When the gas-phase reaction Si(NH2)(NMe2)3 → Si(NMe2)3 + NH2 is calculated with CCSD(T)//PBE0-D3(BJ) (remark: not checked against measurements), the bond dissociation enthalpy (BDE) at 298 K is 462.6 kJ mol⁻¹.

When the gas-phase reaction SiCl2(OH2) → SiCl2 + H2O is calculated with PBE0-D3(BJ) (remark: not checked against measurements), the bond dissociation enthalpy (BDE) at 298 K is 50.5 kJ mol⁻¹ and the reaction entropy at a temperature of 298 K and a pressure of 1 bar is 132 J/(mol K).

We ran PBE0-D3(BJ) on the gas-phase reaction NbF5(PMe3) → NbF5 + PMe3 (remark: not checked against measurements) and found that its bond dissociation enthalpy (BDE) at 298 K is 111.5 kJ mol⁻¹ and its reaction entropy at a temperature of 298 K and a pressure of 1 bar is 141 J/(mol K).

We ran ωB97M(2)//PBE0-D3(BJ) on the gas-phase reaction TiBr2 → TiBr + Br and found that its bond dissociation enthalpy (BDE) at 298 K is 430.9 kJ mol⁻¹.

When the gas-phase reaction WOCl4(thf) → WOCl4 + THF (thf: tetrahydrofuran) is calculated with PBE0-D3(BJ) (remark: this method missed its lab check), the bond dissociation enthalpy (BDE) at 298 K is 75.1 kJ mol⁻¹ and the reaction entropy at a temperature of 298 K and a pressure of 1 bar is 174 J/(mol K).

When the gas-phase reaction CoCp(CO)2 → CoCp(CO) + CO is calculated with ωB97M-V//PBE0-D3(BJ) (remark: this method missed its lab check; may be wrong, to judge by measurements; unsure, as CCSD(T) disagrees), the bond dissociation enthalpy (BDE) at 298 K is 111.3 kJ mol⁻¹, the reaction Gibbs energy, Δ_rG, at T = 298 K and p = 1 bar is 62 kJ mol⁻¹, the reaction Gibbs energy, Δ_rG, at T = 500 K and p = 1 bar is 28 kJ mol⁻¹ and the reaction Gibbs energy, Δ_rG, at T = 700 K and p = 1 bar is -6 kJ mol⁻¹.

We ran ωB97M-V//PBE0-D3(BJ) on the gas-phase reaction PbI2 → PbI + I (remark: spin-orbit coupling is treated only roughly) and found that its bond dissociation enthalpy (BDE) at 298 K is 200.6 kJ mol⁻¹, its reaction Gibbs energy, Δ_rG, at T = 298 K and p = 1 bar is 167 kJ mol⁻¹, its reaction Gibbs energy, Δ_rG, at T = 500 K and p = 1 bar is 143 kJ mol⁻¹ and its reaction Gibbs energy, Δ_rG, at T = 700 K and p = 1 bar is 119 kJ mol⁻¹.

When the gas-phase reaction GaF3(OMe2) → GaF3 + Me2O is calculated with ωB97M(2)//PBE0-D3(BJ) (remark: this method missed its lab check), the bond dissociation enthalpy (BDE) at 298 K is 126.1 kJ mol⁻¹.

We ran ωB97M(2)//PBE0-D3(BJ) on the gas-phase reaction ZnHCl → ZnH + Cl and found that its bond dissociation enthalpy (BDE) at 298 K is 454.2 kJ mol⁻¹.

When the gas-phase reaction Bi(OMe)3 → Bi(OMe)2 + OMe is calculated with PBE0-D3(BJ) (remark: not checked against measurements), the bond dissociation enthalpy (BDE) at 298 K is 255.8 kJ mol⁻¹ and the reaction entropy at a temperature of 298 K and a pressure of 1 bar is 183 J/(mol K).

We ran ωB97M-V//PBE0-D3(BJ) on the gas-phase reaction Fe(Me-amd)3 → Fe(Me-amd)2 + Me-amd (Me-amd: N,N'-dimethylacetamidinato) (remark: not checked against measurements; a ground state's spin is unsure) and found that its bond dissociation enthalpy (BDE) at 298 K is 171.7 kJ mol⁻¹, its reaction Gibbs energy, Δ_rG, at T = 298 K and p = 1 bar is 118 kJ mol⁻¹, its reaction Gibbs energy, Δ_rG, at T = 500 K and p = 1 bar is 78 kJ mol⁻¹ and its reaction Gibbs energy, Δ_rG, at T = 700 K and p = 1 bar is 37 kJ mol⁻¹.

When the gas-phase reaction NiCl2 → NiCl + Cl is calculated with r2SCAN-D4//PBE0-D3(BJ), the bond dissociation enthalpy (BDE) at 298 K is 411.4 kJ mol⁻¹.

When the gas-phase reaction ZrBr3 → ZrBr2 + Br is calculated with r2SCAN-D4//PBE0-D3(BJ) (remark: not checked against measurements; a ground state's spin is unsure), the bond dissociation enthalpy (BDE) at 298 K is 445.7 kJ mol⁻¹.

When the gas-phase reaction AlMe3(py) → AlMe3 + pyridine (py: pyridine) is calculated with CCSD(T)//PBE0-D3(BJ), the bond dissociation enthalpy (BDE) at 298 K is 111.4 kJ mol⁻¹.

When the gas-phase reaction ZnH(NH2) → Zn(NH2) + H is calculated with r2SCAN-D4//PBE0-D3(BJ), the bond dissociation enthalpy (BDE) at 298 K is 333.9 kJ mol⁻¹.

We ran ωB97M-V//PBE0-D3(BJ) on the gas-phase reaction Hf(SiMe3)Cl3 → HfCl3 + SiMe3 (remark: not checked against measurements) and found that its bond dissociation enthalpy (BDE) at 298 K is 259.1 kJ mol⁻¹, its reaction Gibbs energy, Δ_rG, at T = 298 K and p = 1 bar is 207 kJ mol⁻¹, its reaction Gibbs energy, Δ_rG, at T = 500 K and p = 1 bar is 169 kJ mol⁻¹ and its reaction Gibbs energy, Δ_rG, at T = 700 K and p = 1 bar is 132 kJ mol⁻¹.

When the gas-phase reaction Ti(OMe)4(C2H4) → Ti(OMe)4 + C2H4 is calculated with ωB97M(2)//PBE0-D3(BJ) (remark: not checked against measurements; a ligand is only loosely held), the bond dissociation enthalpy (BDE) at 298 K is 9.1 kJ mol⁻¹.

When the gas-phase reaction NH2I → NH2 + I is calculated with PBE0-D3(BJ) (remark: not checked against measurements), the bond dissociation enthalpy (BDE) at 298 K is 178.1 kJ mol⁻¹ and the reaction entropy at a temperature of 298 K and a pressure of 1 bar is 116 J/(mol K).

We ran ωB97M(2)//PBE0-D3(BJ) on the gas-phase reaction BBr3(NH2Me) → BBr3 + MeNH2 (remark: this method missed its lab check) and found that its bond dissociation enthalpy (BDE) at 298 K is 141.2 kJ mol⁻¹.

When the gas-phase reaction AlF3(OH2) → AlF3 + H2O is calculated with r2SCAN-D4//PBE0-D3(BJ) (remark: this method missed its lab check), the bond dissociation enthalpy (BDE) at 298 K is 127.4 kJ mol⁻¹.

When the gas-phase reaction InMe3(OH2) → InMe3 + H2O is calculated with CCSD(T)//PBE0-D3(BJ), the bond dissociation enthalpy (BDE) at 298 K is 36.9 kJ mol⁻¹.

When the gas-phase reaction ZrBr → Zr + Br is calculated with ωB97M(2)//PBE0-D3(BJ) (remark: not checked against measurements; spin-orbit coupling is treated only roughly; a ground state's spin is unsure), the bond dissociation enthalpy (BDE) at 298 K is 390.4 kJ mol⁻¹.

We ran CCSD(T)//PBE0-D3(BJ) on the gas-phase reaction ScCp2F → ScCp2 + F (remark: not checked against measurements) and found that its bond dissociation enthalpy (BDE) at 298 K is 630.7 kJ mol⁻¹.

When the gas-phase reaction CuCl(vtms) → CuCl + SiMe3(vinyl) (vtms: vinyltrimethylsilane) is calculated with CCSD(T)//PBE0-D3(BJ), the bond dissociation enthalpy (BDE) at 298 K is 198.5 kJ mol⁻¹.

When the gas-phase reaction BH3(CO) → BH3 + CO is calculated with r2SCAN-D4//PBE0-D3(BJ) (remark: this method missed its lab check), the bond dissociation enthalpy (BDE) at 298 K is 151.8 kJ mol⁻¹.

We ran PBE0-D3(BJ) on the gas-phase reaction La(SiMe3)Cl2 → LaCl2 + SiMe3 (remark: not checked against measurements) and found that its bond dissociation enthalpy (BDE) at 298 K is 220.7 kJ mol⁻¹ and its reaction entropy at a temperature of 298 K and a pressure of 1 bar is 166 J/(mol K).

We ran PBE0-D3(BJ) on the gas-phase reaction SiF4(C2H4) → SiF4 + C2H4 (remark: not checked against measurements; a ligand is only loosely held) and found that its bond dissociation enthalpy (BDE) at 298 K is 5.5 kJ mol⁻¹ and its reaction entropy at a temperature of 298 K and a pressure of 1 bar is 91 J/(mol K).

We ran ωB97M-V//PBE0-D3(BJ) on the gas-phase reaction Ru(hfac)2 → Ru(hfac) + hfac (hfac: hexafluoroacetylacetonato) (remark: not checked against measurements; a ground state's spin is unsure) and found that its bond dissociation enthalpy (BDE) at 298 K is 441.3 kJ mol⁻¹, its reaction Gibbs energy, Δ_rG, at T = 298 K and p = 1 bar is 373 kJ mol⁻¹, its reaction Gibbs energy, Δ_rG, at T = 500 K and p = 1 bar is 324 kJ mol⁻¹ and its reaction Gibbs energy, Δ_rG, at T = 700 K and p = 1 bar is 275 kJ mol⁻¹.

When the gas-phase reaction SiH2Me2 → SiH2Me + Me is calculated with r2SCAN-D4//PBE0-D3(BJ), the bond dissociation enthalpy (BDE) at 298 K is 347.4 kJ mol⁻¹.

When the gas-phase reaction ZnMe(SiCl3) → ZnMe + SiCl3 is calculated with ωB97M(2)//PBE0-D3(BJ), the bond dissociation enthalpy (BDE) at 298 K is 304.7 kJ mol⁻¹.

When the gas-phase reaction NiCl2(NMe3) → NiCl2 + NMe3 is calculated with PBE0-D3(BJ) (remark: this method missed its lab check), the bond dissociation enthalpy (BDE) at 298 K is 130.5 kJ mol⁻¹ and the reaction entropy at a temperature of 298 K and a pressure of 1 bar is 139 J/(mol K).

When the gas-phase reaction ZnCl(OSiH3) → Zn(OSiH3) + Cl is calculated with PBE0-D3(BJ), the bond dissociation enthalpy (BDE) at 298 K is 428.6 kJ mol⁻¹ and the reaction entropy at a temperature of 298 K and a pressure of 1 bar is 133 J/(mol K).